When an F atom (bonded to C; one of 2 alike) of intact adsorbed CF3 on bare TiN(100) (coverage 0.86 per nm²) is calculated with PBEsol ΔSCF on r2SCAN+rVV10 geometries (remark: not checked against measurements; the hole is probably overscreened in this small cell), the F 1s binding energy shift relative to F bonded to H in gas-phase HF (work function of the adsorbate-free surface added) is -4.03 eV.
We ran DFT-PBEsol on the band of the bend of CH bonded to two C (the 4th highest in wavenumber of 8 such; 2 modes per cell) at the reacting site after the step O-H* + SiPh(OMe)3 → O-SiPh(OMe)2* + MeOH on OH-terminated α-cristobalite SiO$_2$(101) with 4.9 single Si-OH groups per nm² (1.6 nm² per periodic cell) (remark: such values missed their lab check in r2SCAN+rVV10; another conformer than in r2SCAN+rVV10; the product may have lower forms) and found that its intensity-weighted mean harmonic frequency is 977 cm^-1.
When a near-interface V_W in a-HfO$_2$/1L WSe$_2$ (3.2 Å from interface 1 on the monolayer WSe$_2$ side, 6-fold Se-coordinated site) is calculated with HSE06+D3(BJ) (remark: one site in one model; the carrier is trapped on other atoms nearby; not converged with the cell's size; a broken-symmetry spin state; this method missed its lab check), the effective correlation energy U_eff at charge state -3 is -0.29 eV.
When an O atom (bonded to 3 Ga; 2.43 Å from the defect) at an O vacancy holding one H (charge -1; as H on metal; the missing O was bonded to 3 Ga; nearest metals Ga at 1.6 Å, Ga at 1.7 Å, Ga at 2.1 Å, Ga at 3.4 Å and Ga at 3.5 Å) in amorphous In-Ga-Zn-O (In:Ga:Zn = 1:4:1) is calculated with DFT (r2SCAN) (remark: such values missed their lab check; a learned potential made the glass; metals trap two of the electrons, and in HSE06 such forms are almost never as stable as charge +1), the nuclear quadrupole coupling constant C_Q of ¹⁷O is 5.91 MHz and the quadrupolar asymmetry parameter η$_Q$ is 0.16.
We ran transition-state theory on r2SCAN+rVV10 on the reaction Ge-Ge + CH3OH → Ge-OCH3 + H-Ge of one molecule with one Ge-Ge bond in non-crystalline GeSe (a 2.52-Å bond chosen so that both the transition state and the product are low in energy, with 3 Se and 1 Ge on the attacked Ge and 2 Se and 2 Ge on the leaving Ge at 96°, 102° and 140° to the bond) (remark: not checked against measurements; a learned potential made the glass; other bonds change too; a higher saddle may lie on the way; no tunnelling or back reaction) and found that its pre-exponential factor including the ZPE term at 900 °C (log10 of the value in s⁻¹) is 13.5.
We ran rev-vdW-DF2 on HfNF3 adsorbed on Hf/N-terminated HfN(100) and found that its net atoms-in-molecules (AIM) charge of the adsorbate is -1.49 e, its adsorption-induced work function change at a coverage of one adsorbate per 1.03 nm² is 0.49 eV and its ω$_{max}$ of the adsorbate (harmonic) is 768 cm^-1.
We ran hybrid DFT (HSE06) on a niobium dopant on an aluminum site in monoclinic ordered Ga$_{0.125}$Al$_{0.875}$N (space group Cm) (ordered alloy, Wyckoff position 4b coordinated by 4 N atoms at 1.89 Å on average, using elemental reservoirs) (remark: a hybrid suits this metal reservoir poorly; not checked against measurements) and found that its ΔH$_f$ (E$_F$ = E$_{VBM}$ + E$_g$/2) is 2.92 eV, its most stable charge state with the Fermi level at midgap is 2 e, its ΔE$_f$(q = +2) with the Fermi energy at the VBM is -2.31 eV, its ΔE$_f$(q = +1) with the Fermi energy at the VBM is 0.40 eV, its ΔE$_f$(q = 0) with the Fermi energy at the VBM is 3.90 eV and its ΔE$_f$(q = -1) with the Fermi energy at the VBM is 9.02 eV.
We ran harmonic transition-state theory on RPBE//rev-vdW-DF2 on the reaction Ru(chd)* + O* → Ru* + cyclo[CH(O)CH2CH2CHCHCH]* on Ru(10-11) (chd: 1,3-cyclohexadiene) (remark: an adsorbate's ring lies on the surface, and has nearly left its metal; the saddle is only one stage's, and another may be higher; DFT didn't follow the whole path) and found that its lg(k$_f$/s⁻¹) at 200 °C, site-normalised, unit coverages is -10.8, its lg(k$_f$/s⁻¹) at 300 °C, site-normalised, unit coverages is -6.8 and its lg(k$_f$/s⁻¹) at 400 °C, site-normalised, unit coverages is -4.0.
When an ordered monolayer of the phosphonic acid C8H19O3P (R-PO(OH)2 → RPO3* + H2, R = octyl) on clean Ni(111) (molecules packed at 3.85 per nm², 1 to a cell) is calculated with optB88-vdW on rev-vdW-DF2 geometries (remark: not checked against measurements), the energy change per molecule on reaction of the gas with the uncoated surface (negative if energy is released) is -1.36 eV.
When a hydrogen dopant on a phosphorus site in zincblende BP (space group F$\bar{4}$3m) (1×10²⁰ cm⁻³ defects in the +2 charge state, H displaced from the lattice site on relaxation, without phonon–carrier scattering) is calculated with PBEsol (partly with r2SCAN force constants) + T-matrix and Boltzmann transport (remark: the same calculation in r2SCAN missed its lab check on dopants that give free carriers; from a small supercell, whose images affect the defect strongly), the lattice thermal conductivity κ$_L$ at 200 K is 197 W/(m K), the lattice thermal conductivity κ$_L$ at 400 K is 101 W/(m K) and the lattice thermal conductivity κ$_L$ at 600 K is 75.6 W/(m K).
We ran transition-state theory with Eckart tunneling on PW6B95-D3(BJ)//ωB97X-D3(BJ) on the gas-phase protolysis TaH3Cp2 + PH3 → TaH3(PH2)Cp + CpH (remark: the same calculation in ωB97M-V missed its lab check on rates) and found that its common logarithm of the high-pressure limiting rate coefficient in cm³ molecule⁻¹ s⁻¹ at 100 °C is -45.5, its common logarithm of the high-pressure limiting rate coefficient in cm³ molecule⁻¹ s⁻¹ at 200 °C is -38.6, its common logarithm of the high-pressure limiting rate coefficient in cm³ molecule⁻¹ s⁻¹ at 300 °C is -34.1 and its common logarithm of the high-pressure limiting rate coefficient in cm³ molecule⁻¹ s⁻¹ at 400 °C is -30.9.
We ran HSE06 on r2SCAN geometries on Cu_In substitutional defect in the In core of a pure-edge Lomer dislocation in cubic InP (space group F$\bar{4}$3m) (Burgers vector 1/2⟨110⟩, line along ⟨110⟩, glide plane (001), core structure: 5/7 ring, one defect per 16.7 Å of line) (remark: not checked against measurements; includes the potential of a charged line, which depends on the cell; the crystal between the cell's cores is strongly sheared) and found that its Fermi level above the bulk VBM at which the defect at the core changes between charge states +1 and 0 is 0.76 eV.
When an O atom (neighbours Ga at 1.82 Å (which has 4 O), Ga at 1.95 Å (4 O), Zn at 1.99 Å (4 O)) in a-Ga-Zn-O (cation ratio Ga:Zn = 5:1) (no defects, quench #6) is calculated with r2SCAN ΔSCF (remark: not checked against measurements; a learned potential made the glass), the XPS chemical shift ΔE$_b$ of the O 1s level relative to its mean in the defect-free film is -0.12 eV.
We ran B2GP-PLYP-D3(BJ)//ωB97X-D3(BJ) on the gas-phase dissociative electron attachment e⁻ + Sn(Me-amd)2 → Sn(Me-amd)⁻ (rearranged) + Me-amd (Me-amd: N,N'-dimethylacetamidinato) (remark: not checked against measurements; a ground state's spin is unsure) and found that its thermodynamic threshold energy at 0 K is 3.23 eV.
We ran HSE06 ΔSCF on r2SCAN+rVV10 geometries on a surface O atom (bonded to H and 2 Zn; accepting an H bond from O; 0.2 Å above the adsorbate-free surface's top heavy atom) beside the adsorbed product of the step O-H* + InMe2(dmp) → O-InMe(dmp)* + CH4 (dmp = 3-dimethylaminopropyl) on hydroxyl-terminated wurtzite ZnO(0001) with bridging OH at a surface density of 5.6 nm⁻² (0.92 nm⁻² coverage) (remark: its lab check passed, but had no case like this; the slab has an unscreened polarization field; the slab's own field lowers the top's lines by roughly 0.2 eV against the substrate's; the product may have lower forms) and found that its binding energy E$_b$ of the oxygen 1s level with respect to the vacuum level of the surface without adsorbates (calibrated to one measured line) is 534.39 eV and its O 1s CLS relative to the substrate component is 1.28 eV.
When [Ni(CH$_2$N$_5$)$_2$(OH)(H$_2$O)$_3$]⁻ dissolved in water (octahedral, triplet, ligand bound by 2 ring N; ligand, in any protonation state: 5-aminotetrazolate) is calculated with ωB97M-V/SMD//B3LYP-D4 with no outer waters (remark: a species may have a lower form), the IAO charge on Ni is 1.34 e, the mean intrinsic atomic orbital charge per 5-aminotetrazolate ligand is -0.84 e, the mean q$_{IAO}$ per H₂O ligand is 0.01 e, the IAO partial charge of the OH ligand is -0.70 e, the highest IAO charge on any H atom is 0.421 e and the spin density condensed to the nickel atom is 1.75.